Au₂AgPd₅In₂ [Pm] / SevenNet-l3i5 (machine-learned potential) / formation energy: -0.2 eV per atom
Ga₄As₃Sb [Pmm2] / DFT-PBEsol / formation energy: -0.2 eV per atom
CdGeZn2Sn2O8 [C2/m] / SevenNet-0 (machine-learned potential) / formation energy: -1.3 eV per atom
MoSeTe [P2₁/m] / PET-MAD-S 1.6 (machine-learned potential) (remark: doubtful: it includes the strain energy of another functional's geometry) / formation energy: -0.5 eV per atom
Ga3As2PO12 [C2] / DFT-PBEsol / formation energy: -1.8 eV per atom
Bi2InSbTe6 [Cm], sheet, 1 layer / DFT (LDA) (remark: doubtful: it includes the strain energy of another functional's geometry) / formation energy: -0.1 eV per atom
Fe₂PtNi₉ [Cmmm] / DFT-PBEsol / formation energy: -0.1 eV per atom
GaAlP₂ [Pmc2₁] / DFT-PBEsol / formation energy: -0.5 eV per atom